Calculated properties

crystal & case & functional & remark & stable charge state at the a-In2O3 VBM [e] \\
\hline
oxygen vacancy with incorporated nitrogen near the interface between amorphous HfO2 and the amorphous In2O3 beneath it & 0.0 Å into the amorphous HfO2 from interface 1 & HSE06 & one site in one model; shallow levels aren't counted; the defect moves or rebonds away from this site; includes a wider rearrangement of the stack; a more oxidized form may be more stable; its depth differs with its charge & 5 \\